Calculated properties

r²SCAN shifted to the HSE06 gap run on Sr8RhSi2O14 (C2) finished: refractive index extrapolated to infinite wavelength = 1.87, ion-clamped dielectric constant = 3.49, RI at 589 nm = 1.93, Δn (long-wavelength limit) = 0.056, Δn(589 nm) = 0.135, direct-transition absorption onset at α = 1 × 10⁴ cm⁻¹ = 2.65 eV
r²SCAN+rVV10 shifted to the HSE06 gap run on K3CrS3 (C2/m) finished: refractive index extrapolated to infinite wavelength = 2.27, ion-clamped dielectric constant = 5.14, RI at 589 nm = 1.84, Δn (long-wavelength limit) = 0.653, Δn(589 nm) = 0.179, direct-transition absorption onset at α = 1 × 10⁴ cm⁻¹ = 1.20 eV
r²SCAN shifted to the HSE06 gap run on BiRhS (P2_13) finished: refractive index extrapolated to infinite wavelength = 4.61, ion-clamped dielectric constant = 21.2, RI at 589 nm = 4.77, direct-transition absorption onset at α = 1 × 10⁴ cm⁻¹ = 1.31 eV, calculated absorption onset relative to the band gap = 0.37 eV, direct-transition absorption onset at α = 10 × 10⁴ cm⁻¹ = 1.35 eV
r²SCAN shifted to the HSE06 gap run on LiBiAs2O7 (C2) finished: refractive index extrapolated to infinite wavelength = 1.92, ion-clamped dielectric constant = 3.67, RI at 589 nm = 1.96, Δn (long-wavelength limit) = 0.040, Δn(589 nm) = 0.043, Abbe coefficient = 29